* α-cristobalite SiO2(101) surface with 4.9 single silanol groups per nm², band of the O-H stretch of weakly hydrogen-bonded OH bonded to Si (one mode per cell) at the reacting site before the step O-SiMe3* + ZnEt2 → O-ZnEt* + SiMe3Et (earlier: SiMe3(NMe2) binds at O-H and loses NMe2 as HNMe2), in-plane cell area of 1.6 nm²: r2SCAN+rVV10 (remark: such values missed their lab check in r2SCAN+rVV10; rough for a hydrogen-bonded group) fundamental frequency in the Morse oscillator model 3565 1/cm
* hydroxyl-terminated monoclinic HfO2(-111) with 2.3 terminal and 2.3 bridged OH per nm², band of the O-H stretch of weakly hydrogen-bonded OH bonded to Hf (2 modes per cell) at the reacting site after the step Mo(CO)6 → Mo(CO)5* + CO, in-plane cell area of 1.3 nm²: r2SCAN+rVV10 (remark: such values missed their lab check in r2SCAN+rVV10; the product may have lower forms; rough for a hydrogen-bonded group) fundamental frequency in the Morse oscillator model 3615 1/cm